Computed values

compound & space group & system & functional & workfunction [eV] \\
\hline
CrAl$_{12}$ & Im$\bar{3}$, #204 & (0 0 1) slab, 3.7 Å film & rVV10 & 4.1 \\